Computed values

Cr2TiHf2N5 in R-3m, neutral Ti vacancy, 40-atom cell; r²SCAN; mean density of states in a window of roughly ±0.4 eV centred on E_F: 0.255 states/eV per atom; spin polarisation in the vicinity of the Fermi level: -7.46 %; largest on-site spin moment: 2.506 Bohr magnetons
TiNi5As in P4/mmm, neutral antisite As on the Ni sublattice (As_Ni) (10-fold site), 28-atom simulation cell; r²SCAN; mean density of states in a window of roughly ±0.4 eV centred on E_F: 0.590 states/eV per atom
La2CoPd3Ge4 in P4mm, Y substituting for La (18-fold site), 1 in 8; PBEsol; mean density of states in a window of roughly ±0.4 eV centred on E_F: 0.642 states/eV per atom
Ni12ZnSb3 in P4/mmm, Ag substituting for Ni (site 3 of 5), 4.17% Ag; PBEsol; mean density of states in a window of roughly ±0.4 eV centred on E_F: 0.772 states/eV per atom
Hf6PdIn2 in P-62m, substitutional Cd on the In site (Cd_In), substituted fraction x = 1/6; r²SCAN+SOC; mean density of states in a window of roughly ±0.4 eV centred on E_F: 0.895 states/eV per atom
MgPd14In in P4/mmm; PBEsol; mean density of states in a window of roughly ±0.4 eV centred on E_F: 1.196 states/eV per atom
CoAuCuSn3 in P-3m1; r²SCAN; mean density of states in a window of roughly ±0.4 eV centred on E_F: 0.478 states/eV per atom
Y2CoPdC in P4/mmm, substitutional Zn on the Pd site (Zn_Pd), substituted fraction x = 1/6; r²SCAN+rVV10; mean density of states in a window of roughly ±0.4 eV centred on E_F: 0.447 states/eV per atom
ordered YAs0.25P0.5Sb0.25 in Cmmm; r²SCAN; mean density of states in a window of roughly ±0.4 eV centred on E_F: 0.098 states/eV per atom; ΔE_mix vs. Cmmm Y4As3Sb and Cmmm Y4P3Sb: 16.33 meV atom⁻¹
La4Y4SnGe3O2 in Amm2; GAM; mean density of states in a window of roughly ±0.4 eV centred on E_F: 0.987 states/eV per atom
CoNiCuSi in F-43m, neutral Ni-on-Co antisite, 32-atom cell; r²SCAN+rVV10; mean density of states in a window of roughly ±0.4 eV centred on E_F: 0.452 states/eV per atom; spin polarisation in the vicinity of the Fermi level: -11.68 %; total magnetic moment per cell: 8.76 Bohr magnetons; largest on-site spin moment: 1.403 Bohr magnetons
Ti6ZnBi in Pm-3, substitutional Sb on the Bi site (Sb_Bi), substituted fraction x = 1/4; SG4; mean density of states in a window of roughly ±0.4 eV centred on E_F: 1.407 states/eV per atom
Laves phase Mg2Cu3Si; PBEsol; mean density of states in a window of roughly ±0.4 eV centred on E_F: 0.230 states/eV per atom
SrPt4ZnSb in P-1, neutral Pt vacancy (V_Pt) (site 2 of 4), 42-atom simulation cell; PBEsol; mean density of states in a window of roughly ±0.4 eV centred on E_F: 0.362 states/eV per atom
NbFe3 in Pm-3m; PBEsol; mean density of states in a window of roughly ±0.4 eV centred on E_F: 1.217 states/eV per atom; spin polarisation in the vicinity of the Fermi level: -32.13 %; largest on-site spin moment: 1.011 Bohr magnetons; MAE per atom (> 0 for easy axis): 0.000 meV atom⁻¹; magnetocrystalline anisotropy energy per unit volume (positive values favor an easy axis): 0.000 MJ/m³; orbital magnetic moment of the most magnetic element: 0.041 Bohr magnetons
delta-Pd2Al3, substitutional Nb on the Pd site (Nb_Pd), substituted fraction x = 1/18; HSE06; mean density of states in a window of roughly ±0.4 eV centred on E_F: 0.263 states/eV per atom
Ba3NiSb2O9 in P-3m1; PBEsol; mean density of states in a window of roughly ±0.4 eV centred on E_F: 0.271 states/eV per atom; spin polarisation in the vicinity of the Fermi level: -69.00 %; largest on-site spin moment: 1.572 Bohr magnetons
Cu3SbTeSe3 in Cm; SG4; mean density of states in a window of roughly ±0.4 eV centred on E_F: 0.406 states/eV per atom
CdO in Fm-3m, Pd substituting for Cd, 1 in 16; r²SCAN+D3(BJ)-ATM (remark: doubtful: the average over energy may be far from the value at the Fermi level itself, and can even change the other way); mean density of states in a window of roughly ±0.4 eV centred on E_F: 0.181 states/eV per atom
ScSbS in P4/nmm; r²SCAN-L (remark: doubtful); mean density of states in a window of roughly ±0.4 eV centred on E_F: 0.072 states/eV per atom
Zr2Ta3WC6 in P-3m1, neutral antisite W on the Zr sublattice (W_Zr), 36-atom simulation cell; BEEF-vdW (remark: doubtful: the cells may differ in a second way, such as a distortion that only some of them made, so their differences needn't come from the stated change); mean density of states in a window of roughly ±0.4 eV centred on E_F: 0.304 states/eV per atom
Ti3WZn2 in P4/mmm, substitutional Hg on the Zn site (Hg_Zn), substituted fraction x = 1/8; vdW-DF2; mean density of states in a window of roughly ±0.4 eV centred on E_F: 0.909 states/eV per atom
Hf2Zr4PtAu3Ni2Al6 in Cm; PBEsol; mean density of states in a window of roughly ±0.4 eV centred on E_F: 0.513 states/eV per atom; ΔE_mix vs. Amm2 HfZr2Pt2NiAl3 and Amm2 HfZr2Au2NiAl3: 2.065 meV atom⁻¹
WPtAl in I-4m2; mBEEF; mean density of states in a window of roughly ±0.4 eV centred on E_F: 0.473 states/eV per atom
YAuSi in Pnma; WC; mean density of states in a window of roughly ±0.4 eV centred on E_F: 0.413 states/eV per atom
Sc2GeTe in R3m, substitutional Sb on the Te site (Sb_Te), substituted fraction x = 1/7; HSE06; mean density of states in a window of roughly ±0.4 eV centred on E_F: 0.194 states/eV per atom
IrRh2Co5 in I4/mmm; PBEsol; mean density of states in a window of roughly ±0.4 eV centred on E_F: 1.430 states/eV per atom; spin polarisation in the vicinity of the Fermi level: -19.90 %; largest on-site spin moment: 1.816 Bohr magnetons
Sc6Ag5Cu in Immm, neutral antisite Ag on the Sc sublattice (Ag_Sc) (next to 7 Ag, 1 Cu and 6 Sc), 24-atom simulation cell; HSE06; mean density of states in a window of roughly ±0.4 eV centred on E_F: 0.551 states/eV per atom
TaW3SSe7 in Cm, neutral antisite W on the Se sublattice (W_Se) (site 1 of 7), 24-atom simulation cell; r²SCAN+rVV10; mean density of states in a window of roughly ±0.4 eV centred on E_F: 0.391 states/eV per atom
NiTeO2 in R-3m, N substituting for O, 1 in 16; PBEsol; mean density of states in a window of roughly ±0.4 eV centred on E_F: 0.502 states/eV per atom; spin polarisation in the vicinity of the Fermi level: -3.81 %; largest on-site spin moment: 1.334 Bohr magnetons
Co4PdSe8 in I-4m2; PBEsol; mean density of states in a window of roughly ±0.4 eV centred on E_F: 0.553 states/eV per atom
Al12Si in Im-3; HSE06 (remark: doubtful); mean density of states in a window of roughly ±0.4 eV centred on E_F: 0.385 states/eV per atom